Simulation summary

Calculations on the H2O2-induced oxidation in water of the In–As linkage in an In(OH)2(H2O)–AsH2 cluster representing InAs (4 more waters included explicitly, 1 mol dm⁻³ etchant, oxidation proceeds stepwise) with ωB97M-V/SMD//B3LYP-D4 (remark: this method missed its lab check; includes the metal's uptake of water; the metal may hold too few waters) yield an E_elec(RC) rel. to isolated reactants of -86.5 kJ/mol, an electronic energy of the first intermediate relative to the separated reactants (with the bond whole and no new group other than water on the metal after the oxidant has split) of -317.6 kJ/mol, an electronic energy change from the isolated reactants to transition state 2 (2 transfers of hydrogen) of -292.2 kJ/mol, an electronic energy of the second intermediate relative to the separated reactants (with the bond whole and no new group other than water on the metal after the oxidant has split) of -338.0 kJ/mol and an electronic energy of the product complex relative to the isolated reactants of -342.7 kJ/mol.
With transition-state theory on r2SCAN+rVV10, we obtain for the reaction O-Ni(iPr-amd)* + N2H4 → O-Ni(NHNH2)* + HiPr-amd (co-reactant's ligand exchange; following O-H* + Ni(iPr-amd)2 → O-Ni(iPr-amd)* + HiPr-amd; the grafted Ni is bonded to one O and one OH of the surface; iPr-amd = N,N'-diisopropylacetamidinato) on α-cristobalite SiO2(101) terminated by 4.9 non-geminal single silanol groups per nm² (1.63 nm² slab cell) (remark: this method missed its lab check on barriers; a higher saddle may lie on the way; a spin crossing wasn't calculated; the products lie above the transition state; the reference surface isn't in its lowest form; the reference surface relaxed to a lower form; the surface rearranged as it relaxed) a log rate (base 10, s⁻¹ per free site) with the gas at 1 Torr as the initial state, at 300 °C of 4.7, a log rate (base 10, s⁻¹ per free site) with the gas at 1 Torr as the initial state, at 400 °C of 4.2, a log10 k (s⁻¹) for barrier crossing from the adsorbed state, 100 °C of 1.8, a log10 k (s⁻¹) for barrier crossing from the adsorbed state, 200 °C of 4.2, a log10 k (s⁻¹) for barrier crossing from the adsorbed state, 300 °C of 5.7 and a log10 k (s⁻¹) for barrier crossing from the adsorbed state, 400 °C of 6.8.
Calculations on the dissociation of adsorbed MoOCl4 into adsorbed MoOCl3 and Cl on I-covered, Si-terminated tetragonal MoSi2(112) (5.6 I nm⁻²) (simulation cell of 1.24 nm² in the surface plane) with harmonic transition-state theory on RPBE//rev-vdW-DF2 (remark: the surface itself rearranges; the layer rearranges into a higher form than its reference, and a lower one may exist; the search may have missed a lower arrangement of the layer; any barrier to entering the layer is left out; may be too fast, as any rise to the separated fragments isn't counted) yield a log10 of the reactive sticking coefficient at 300 °C, neglecting site blocking by the layer of -12.2.
Calculations on a bilayer of GaSe-type Ga2SSe (S-Ga-Ga-Se from the bottom) with its upper layer shifted 1/6 of the cell's long diagonal from AbbA AbbA stacking (sites lettered from the bottom, anions in capitals, AbbA BccB is at 1/3) with r2SCAN+rVV10 (remark: not checked against measurements) yield an energy difference ΔE from the AbbA BccB stacking order of 40.95 meV per unit cell, a d_int (distance between the layers' facing atomic planes) of 3.616 Å and an electrostatic potential jump from the vacuum below to the vacuum above of 440.5 mV.